Calculated properties

crystal, space group, method, result
Ru₃Mn₃MgP₄, "P6̄m2, no. 187", DFT-r2SCAN, "electrons per atom (filled shells, Mn 3d) 5.7; band centre from the Fermi level (filled shells, Mn 3d) -2.83 eV; electrons per atom (filled shells, Ru 4d) 7.5; band centre from the Fermi level (filled shells, Ru 4d) -3.15 eV; electrons per atom (filled shells, P 3p) 3.8; band centre from the Fermi level (filled shells, P 3p) -5.11 eV"
CsC₃ON₃, "P2₁/c, no. 14", DFT-r2SCAN, elastic constant (C11) 36.5 GPa; elastic constant (C12) 5.4 GPa; elastic constant (C13) 12.9 GPa; elastic constant (C22) 11.4 GPa; elastic constant (C23) 6.5 GPa; elastic constant (C33) 16.4 GPa
Zn₄IrRhGe₂, "P6̄m2, no. 187", DFT-r2SCAN, reflectance (450 nm) 53 %; reflectance (550 nm) 47 %; reflectance (633 nm) 45 %; reflectance (650 nm) 45 %
GaPtAgO₄, "Imma, no. 74", DFT-r2SCAN, shear modulus 45.6 GPa; Young's modulus 125 GPa; Poisson ratio 0.37; density 8.57 g/cm³; hydrostatic bulk modulus 160 GPa; universal anisotropy index 0.61